DFT results

crystal	case	theory	remark	binding energy Eb of the molybdenum 3d5/2 level with respect to the Fermi energy after calibration to one experimental line [eV]	Mo 3d5/2 chemical shift referenced to the substrate's own Mo 3d5/2 line [eV]
adsorbate-free Mo(110)	surface Mo atom (bonded to H and 10 Mo, and to C of the adsorbate; level with the adsorbate-free surface's top heavy atom; one of 2 alike) beside reacted EtI (split into C2H5 (on Mo) and I (on Mo)), surface coverage 0.89 nm⁻²	RPBE ΔSCF on r²SCAN+rVV10 geometries	its lab check passed, but had no case like this; other products may be lower	227.69	-0.21